First-principles data

germanium carbide (space group P6_3/mmc), -2.4% uniaxial strain along [0001] by GFN1-xTB (tight binding) (remark: doubtful: it relaxed to a cell whose proportions differ from the given one's by over 8%) → lowest zone-center optical phonon frequency (negative if imaginary) 21.08 1/cm
FrK2Hg3Sb2 (space group R-3m) by PET-MAD-S 1.6 (machine-learned potential) → lowest zone-center optical phonon frequency (negative if imaginary) -31.37 1/cm
TiCoPtAl (space group F-43m) by r2SCAN+rVV10 → lowest zone-center optical phonon frequency (negative if imaginary) 170.3 1/cm
TiTa2Mo4 (space group C2/m) by PET-OMAD-S (machine-learned potential) → lowest zone-center optical phonon frequency (negative if imaginary) 109.2 1/cm
Ce2Ru2Al2C (space group C2/m) by PET-OMat-S (machine-learned potential) → lowest zone-center optical phonon frequency (negative if imaginary) 86.50 1/cm
TaCu2Al5 (space group I4/mmm) by HSE → lowest zone-center optical phonon frequency (negative if imaginary) 106.0 1/cm
CaYCo2Al (space group Imm2) by HSE (remark: doubtful: it relaxed to a cell whose proportions differ from the given one's by over 8%) → lowest zone-center optical phonon frequency (negative if imaginary) 115.7 1/cm
HfMnRhGe (space group F-43m) by DFT-LDA → lowest zone-center optical phonon frequency (negative if imaginary) 177.9 1/cm
Ti3Cr5 (space group Cmmm) by PET-OMat-S (machine-learned potential) → lowest zone-center optical phonon frequency (negative if imaginary) 132.0 1/cm
SrAu2B2 (space group Fddd) by PET-OMat-S (machine-learned potential) (remark: doubtful: it relaxed to a cell whose proportions differ from the given one's by over 8%) → lowest zone-center optical phonon frequency (negative if imaginary) -102.4 1/cm
Ir2Ni2GeSi (space group P4mm) by r²SCAN → lowest zone-center optical phonon frequency (negative if imaginary) 72.97 1/cm
TaPd6Sb (space group P4/mmm) by MACE-MPA-0 (machine-learned potential) → lowest zone-center optical phonon frequency (negative if imaginary) 61.59 1/cm
Sc4P3Bi (space group Pm-3m) by MACE-MPA-0 (machine-learned potential) → lowest zone-center optical phonon frequency (negative if imaginary) 61.94 1/cm
RbHgBr3 (space group Pm-3m) by PET-OMAD-S (machine-learned potential) → lowest zone-center optical phonon frequency (negative if imaginary) 19.21 1/cm
MnZn4Cd2 (space group I4/mmm) by MACE-MPA-0 (machine-learned potential) (remark: not the ground state) → lowest zone-center optical phonon frequency (negative if imaginary) 25.38 1/cm
Ba2Pd4AuBi3 (space group P-4m2) by GGA-PBEsol → lowest zone-center optical phonon frequency (negative if imaginary) -40.30 1/cm
Ga2SeS (space group R3m), +2% biaxial strain in the (0001) plane by rev-vdW-DF2 → lowest zone-center optical phonon frequency (negative if imaginary) 61.20 1/cm
Ag6In2BiSb (space group P-6m2) by MACE-MPA-0 (machine-learned potential) → lowest zone-center optical phonon frequency (negative if imaginary) -34.31 1/cm
AuCuZn2 (space group Pmmn), -2.4% biaxial strain in the (001) plane, other dimensions held by r²SCAN → lowest zone-center optical phonon frequency (negative if imaginary) 70.46 1/cm
ZrTaTi6 (space group Amm2) by MACE-MPA-0 (machine-learned potential) → lowest zone-center optical phonon frequency (negative if imaginary) 45.79 1/cm
Y4Cu2ZnGa (space group R-3m) by GGA-PBEsol → lowest zone-center optical phonon frequency (negative if imaginary) 68.69 1/cm
GaAlPSb (space group P3m1) by r²SCAN → lowest zone-center optical phonon frequency (negative if imaginary) 60.48 1/cm
TaIrNi2 (space group P4/mmm) by SevenNet-l3i5 (machine-learned potential) → lowest zone-center optical phonon frequency (negative if imaginary) 92.18 1/cm
Cs4MgCdPb2 (space group C2/m) by GGA-PBEsol → lowest zone-center optical phonon frequency (negative if imaginary) 29.47 1/cm